Simulation summary

* InGaZnO4:Ta (R3m) at a doping concentration of 4.9×10²⁰ cm⁻³ (4% of In replaced), layered Ga/Zn ordering, periodically repeated neutral impurities, r2SCAN lattice of the pure host crystal, spin-orbit coupling not included: r2SCAN (remark: not checked against measurements) Fermi level above the conduction band edge (undoped host with as many electrons in rigid bands) 1.135 eV, density of states at the Fermi level (undoped host with as many electrons in rigid bands) 1.7e+21 per eV per cm³